Compound	Case	Theory	Remark	Result
amorphous In-Ga-Zn-O (In:Ga:Zn = 5:1:6)	Zn atom (bonded to 4 O; 3.17 Å from the defect) at interstitial H (charge -1; as H on metal; nearest metals In at 1.9 Å, In at 2.1 Å, Zn at 2.7 Å, Zn at 2.9 Å and In at 3.1 Å)	HSE06 on r2SCAN geometries	such values missed their lab check; a learned potential made the glass; usually not the lowest form at this charge	⁶⁷Zn quadrupolar coupling constant C_Q 19.3 MHz
non-crystalline In-Zn oxide of metal composition In:Zn = 1:2	Zn atom (bonded to 4 O; 2.38 Å from the defect) at interstitial H (charge -1; as a hydroxyl; nearest metals Zn at 2.4 Å, Zn at 2.5 Å, In at 2.9 Å, Zn at 3.0 Å and In at 3.1 Å)	r²SCAN	such values missed their lab check; a learned potential made the glass; it may ionize in a larger cell; metals trap two of the electrons, and in HSE06 such forms are almost never as stable as charge +1; includes a lasting rearrangement of the glass; the sign means little, as η is near 1	⁶⁷Zn quadrupolar coupling constant C_Q 18.8 MHz; quadrupolar asymmetry 0.93
non-crystalline In-Zn oxide of metal composition In:Zn = 1:3	Zn atom (bonded to 4 O; to 5 O without the defect; 3.69 Å from the defect) at interstitial H (charge -1; as H on metal; nearest metals Zn at 1.6 Å, Zn at 1.7 Å, In at 3.0 Å, Zn at 3.0 Å and In at 3.1 Å)	r²SCAN	such values missed their lab check; a learned potential made the glass; the structure isn't a minimum in HSE06; usually not the lowest form at this charge	⁶⁷Zn quadrupolar coupling constant C_Q 31.8 MHz; quadrupolar asymmetry 0.48
non-crystalline Ga-Zn oxide of metal composition Ga:Zn = 2:1	Zn atom (bonded to 4 O; 3.78 Å from the defect) at an O vacancy (charge 0; the missing O was bonded to 3 Ga; nearest metals Ga at 1.5 Å, Ga at 1.9 Å, Ga at 2.2 Å, Ga at 3.1 Å and Zn at 3.4 Å)	LAK on r2SCAN geometries	such values missed their lab check; a learned potential made the glass; includes a lasting rearrangement of the glass	⁶⁷Zn quadrupolar coupling constant C_Q 29.1 MHz
amorphous In-Ga-Zn-O (In:Ga:Zn = 2:1:1)	Zn atom (neighbours O at 1.94, 1.97, 2.01 and 2.17 Å; H at 1.85 Å; nearest metal Zn at 2.91 Å; 1.85 Å from the defect) at an O vacancy with one H 2.6 Å away (charge -1; as H on metal; the missing O was bonded to 1 In, 1 Ga and 2 Zn; the metals nearest to the vacant site are Ga at 1.6 Å, In at 1.7 Å, Zn at 2.2 Å, Zn at 2.3 Å and Zn at 3.6 Å)	r²SCAN	such values missed their lab check; a learned potential made the glass; metals trap two of the electrons, and in HSE06 such forms are almost never as stable as charge +1	⁶⁷Zn quadrupolar coupling constant C_Q 20.2 MHz; quadrupolar asymmetry 0.78
amorphous In-Ga-Zn-O (In:Ga:Zn = 1:1:2)	Zn atom (bonded to 4 O; 3.95 Å from the defect) at an O vacancy holding one H (charge +1; as H on metal; the missing O was bonded to 1 In, 1 Ga and 2 Zn; nearest metals Ga at 1.8 Å, Zn at 2.2 Å, In at 2.5 Å, Zn at 2.9 Å and Ga at 3.2 Å)	LAK on r2SCAN geometries	such values missed their lab check; a learned potential made the glass	⁶⁷Zn quadrupolar coupling constant C_Q 27.6 MHz
non-crystalline Ga-Zn oxide of metal composition Ga:Zn = 1:1	Zn atom (neighbours O at 1.91, 2.01 and 2.06 Å; H at 1.64 Å; nearest metal Zn at 2.87 Å; 1.64 Å from the defect) at an O vacancy holding one H (charge -1; as H on metal; the missing O was bonded to 2 Ga and 1 Zn; nearest metals Ga at 1.4 Å, Ga at 2.0 Å, Zn at 2.0 Å, Ga at 3.3 Å and Ga at 3.5 Å)	HSE06 on r2SCAN geometries	such values missed their lab check; a learned potential made the glass; metals trap two of the electrons; includes a lasting rearrangement of the glass	⁶⁷Zn quadrupolar coupling constant C_Q -25.4 MHz; quadrupolar asymmetry 0.68
non-crystalline In-Zn oxide of metal composition In:Zn = 5:1	Zn atom (bonded to 3 O; to 4 O without the defect; 3.85 Å from the defect) at an O vacancy (charge +2; the missing O was bonded to 2 In and 2 Zn; nearest metals Zn at 2.3 Å, In at 2.4 Å, In at 2.4 Å, Zn at 2.7 Å and In at 3.8 Å)	HSE06 on r2SCAN geometries	such values missed their lab check; a learned potential made the glass	⁶⁷Zn quadrupolar coupling constant C_Q 56.5 MHz
a-InGaZnO₄ cooled at a rate of 3 × 10¹² K/s	Zn atom (bonded to 4 O at 1.92 to 2.04 Å), melt-quench model no. 6, without defects	r²SCAN	such values missed their lab check; a learned potential made the glass	⁶⁷Zn quadrupolar coupling constant C_Q 16.9 MHz; quadrupolar asymmetry 0.12
non-crystalline Ga-Zn oxide of metal composition Ga:Zn = 5:1	Zn atom (bonded to 4 O; 3.03 Å from the defect) at an O vacancy holding two H (charge +2; as one H on metal and a hydroxyl; the missing O was bonded to 3 Ga; nearest metals Ga at 1.9 Å, Ga at 2.0 Å, Ga at 2.1 Å, Zn at 3.0 Å and Ga at 3.1 Å)	HSE06 on r2SCAN geometries	such values missed their lab check; a learned potential made the glass	⁶⁷Zn quadrupolar coupling constant C_Q -11.9 MHz
amorphous In-Ga-Zn-O (In:Ga:Zn = 2:1:2)	Zn atom (bonded to 3 O; to 4 O without the defect; 2.01 Å from the defect) at an O vacancy (charge 0; the missing O was bonded to 2 In and 1 Zn; nearest metals In at 1.7 Å, In at 1.9 Å, Zn at 2.0 Å, Zn at 2.9 Å and Ga at 3.6 Å)	LAK on r2SCAN geometries	such values missed their lab check; a learned potential made the glass	⁶⁷Zn quadrupolar coupling constant C_Q 24.9 MHz
non-crystalline In-Zn oxide of metal composition In:Zn = 1:1	Zn atom (bonded to 4 O; 2.95 Å from the defect) at an O vacancy holding two H (charge +2; as one H on metal and a hydroxyl; the missing O was bonded to 3 In; nearest metals In at 1.9 Å, In at 2.3 Å, In at 2.7 Å, Zn at 3.3 Å and Zn at 3.4 Å)	LAK on r2SCAN geometries	such values missed their lab check; a learned potential made the glass; includes a lasting rearrangement of the glass	⁶⁷Zn quadrupolar coupling constant C_Q 50.3 MHz
amorphous In-Ga-Zn-O (In:Ga:Zn = 4:1:1)	Zn atom (bonded to 5 O at 1.96 to 2.35 Å), melt-quench model no. 5, without defects	HSE06 on r2SCAN geometries	such values missed their lab check; a learned potential made the glass	⁶⁷Zn quadrupolar coupling constant C_Q 11.4 MHz
non-crystalline In-Zn oxide of metal composition In:Zn = 1:5	Zn atom (bonded to 4 O; 3.97 Å from the defect) at an O vacancy (charge 0; the missing O was bonded to 4 Zn; nearest metals Zn at 1.6 Å, Zn at 1.8 Å, Zn at 1.8 Å, Zn at 2.2 Å and Zn at 2.7 Å)	LAK on r2SCAN geometries	such values missed their lab check; a learned potential made the glass; it may ionize in a larger cell	⁶⁷Zn quadrupolar coupling constant C_Q -20.0 MHz
non-crystalline Ga-Zn oxide of metal composition Ga:Zn = 1:5	Zn atom (bonded to 4 O; 3.13 Å from the defect) at an O vacancy (charge 0; the missing O was bonded to 5 Zn; nearest metals Zn at 1.9 Å, Zn at 2.0 Å, Zn at 2.1 Å, Zn at 2.4 Å and Zn at 2.6 Å)	r²SCAN	such values missed their lab check; a learned potential made the glass	⁶⁷Zn quadrupolar coupling constant C_Q 20.2 MHz; quadrupolar asymmetry 0.11
amorphous In-Ga-Zn-O (In:Ga:Zn = 1:3:6)	Zn atom (bonded to 4 O; to 5 O without the defect; 2.81 Å from the defect) at interstitial H (charge +1; as a hydroxyl; nearest metals Ga at 2.4 Å, Ga at 2.5 Å, Zn at 2.8 Å, In at 3.4 Å and Zn at 3.5 Å)	r²SCAN	such values missed their lab check; a learned potential made the glass	⁶⁷Zn quadrupolar coupling constant C_Q -26.8 MHz; quadrupolar asymmetry 0.88
non-crystalline In-Zn oxide of metal composition In:Zn = 2:1	Zn atom (bonded to 4 O; 3.71 Å from the defect) at an O vacancy (charge 0; the missing O was bonded to 1 In and 2 Zn; nearest metals Zn at 1.7 Å, In at 1.8 Å, Zn at 2.4 Å, In at 3.5 Å and In at 3.5 Å)	HSE06 on r2SCAN geometries	such values missed their lab check; a learned potential made the glass; includes a lasting rearrangement of the glass	⁶⁷Zn quadrupolar coupling constant C_Q 15.2 MHz
amorphous In-Ga-Zn-O (In:Ga:Zn = 2:3:1)	Zn atom (bonded to 4 O; 2.82 Å from the defect) at an O vacancy holding two H (charge 0; as two H on metals; the missing O was bonded to 1 In, 2 Ga and 1 Zn; nearest metals Ga at 2.0 Å, Ga at 2.2 Å, In at 2.3 Å, Zn at 2.8 Å and Ga at 3.4 Å)	r²SCAN	such values missed their lab check; a learned potential made the glass	⁶⁷Zn quadrupolar coupling constant C_Q 46.2 MHz; quadrupolar asymmetry 0.49
amorphous In-Ga-Zn oxide (In:Ga:Zn = 5:1:3)	Zn atom (bonded to 4 O; 2.48 Å from the defect) at an O vacancy holding two H (charge +2; as one H on metal and a hydroxyl; the missing O was bonded to 2 In, 1 Ga and 1 Zn; nearest metals In at 2.2 Å, Zn at 2.2 Å, In at 2.3 Å, Ga at 2.3 Å and In at 3.4 Å)	r²SCAN	such values missed their lab check; a learned potential made the glass; the sign means little, as η is near 1	⁶⁷Zn quadrupolar coupling constant C_Q 28.0 MHz; quadrupolar asymmetry 0.90
non-crystalline Ga-Zn oxide of metal composition Ga:Zn = 1:2	Zn atom (bonded to 4 O; 3.17 Å from the defect) at an O vacancy holding two H (charge 0; as two H on metals; the missing O was bonded to 1 Ga and 3 Zn; nearest metals Ga at 1.8 Å, Zn at 2.1 Å, Zn at 2.2 Å, Zn at 3.1 Å and Zn at 3.2 Å)	r²SCAN	such values missed their lab check; a learned potential made the glass; includes a lasting rearrangement of the glass	⁶⁷Zn quadrupolar coupling constant C_Q -20.4 MHz; quadrupolar asymmetry 0.65
amorphous In-Ga-Zn oxide (In:Ga:Zn = 2:1:3)	Zn atom (neighbours O at 1.93, 1.94, 1.98 and 2.43 Å; nearest metal Zn at 2.92 Å; 3.85 Å from the defect) at an O vacancy (charge +2; the missing O was bonded to 3 In and 1 Zn; nearest metals Zn at 2.1 Å, In at 2.2 Å, In at 2.4 Å, In at 2.6 Å and In at 3.5 Å)	LAK on r2SCAN geometries	such values missed their lab check; a learned potential made the glass; includes a lasting rearrangement of the glass	⁶⁷Zn quadrupolar coupling constant C_Q 41.0 MHz; quadrupolar asymmetry 0.16
amorphous In-Ga-Zn-O (In:Ga:Zn = 1:1:4)	Zn atom (bonded to 4 O; 3.88 Å from the defect) at interstitial H (charge -1; as H on metal; nearest metals Zn at 1.7 Å, In at 2.0 Å, Zn at 2.8 Å, In at 3.3 Å and Zn at 3.4 Å)	HSE06 on r2SCAN geometries	such values missed their lab check; a learned potential made the glass; usually not the lowest form at this charge	⁶⁷Zn quadrupolar coupling constant C_Q -29.7 MHz
amorphous In-Ga-Zn oxide (In:Ga:Zn = 3:2:1)	Zn atom (bonded to 5 O at 1.91 to 2.22 Å), defect-free, quenched sample 7	HSE06 on r2SCAN geometries	such values missed their lab check; a learned potential made the glass	⁶⁷Zn quadrupolar coupling constant C_Q 21.8 MHz
amorphous In-Ga-Zn-O (In:Ga:Zn = 1:4:1)	Zn atom (bonded to 4 O; 3.99 Å from the defect) at an O vacancy holding one H (charge +1; as H on metal; the missing O was bonded to 1 In and 2 Ga; nearest metals Ga at 2.0 Å, In at 2.1 Å, Ga at 2.2 Å, Ga at 3.1 Å and In at 3.6 Å)	HSE06 on r2SCAN geometries	such values missed their lab check; a learned potential made the glass	⁶⁷Zn quadrupolar coupling constant C_Q 18.3 MHz